{"compound": "ordered In0.25Ga0.75Se", "space_group": "P2_1/m", "system": "isolated sheet, 1L", "method": "PBEsol+D3(BJ)", "remark": "doubtful", "EA [eV]": 3.8}
{"compound": "Bi2Sb2Se3Te3", "space_group": "Pm", "system": "isolated sheet, number of layers: 2", "method": "PBE+D3(BJ)", "remark": "doubtful", "EA [eV]": 4.9}
{"compound": "Ba3Cd2Sb4(010) surface", "space_group": "C2/m", "system": "9.9 Å thick film", "method": "HSE03", "EA [eV]": 3.3}
{"compound": "Y2O3(010) surface", "space_group": "Pccn", "system": "12.1 Å thick film", "experimental value": "Y2O3 (Ia-3): electron affinity = 1.84 eV", "method": "DFT-PBEsol", "EA [eV]": 1.9}
{"compound": "tiemannite (HgSe)", "system": "(110) face, 13.0 Å thick film", "method": "hybrid DFT (HSE06)", "EA [eV]": 4.8}
{"compound": "ε-GaTe", "system": "isolated sheet, number of layers: 3", "method": "vdW-DF2", "EA [eV]": 4.2}
{"compound": "CdAl2SnSb4", "space_group": "Cm", "system": "(010) surface, 4.5 Å film", "method": "vdW-DF", "EA [eV]": 3.9}
{"compound": "ordered ZnS0.5Te0.5(11-20) surface", "space_group": "P3m1", "system": "6.1 Å thick film", "method": "HSE03", "EA [eV]": 3.2}
{"compound": "InGaPSb(11-20) surface", "space_group": "R3m", "system": "8.4 Å thick film", "method": "DFT-PBEsol", "EA [eV]": 4.0}
{"compound": "ZnTe", "space_group": "F-43m", "system": "(110) surface, 6.4 Å film", "experimental value": "ZnTe (F-43m): electron affinity = 3.5 eV (300 K)", "method": "HSE06@PBE", "EA [eV]": 3.5}
{"compound": "Hg2ZnTeS2(100) surface", "space_group": "Imm2", "system": "6.4 Å thick film", "method": "DFT (r2SCAN)", "EA [eV]": 4.2}
{"compound": "rock-salt NaCl(001) surface", "system": "8.4 Å thick film", "experimental value": "NaCl (Fm-3m): electron affinity = 0.5 eV (single crystal, from Ag vacuum threshold minus Ag contact barrier, internal photoemission threshold)", "method": "DFT (r2SCAN)", "EA [eV]": 1.1}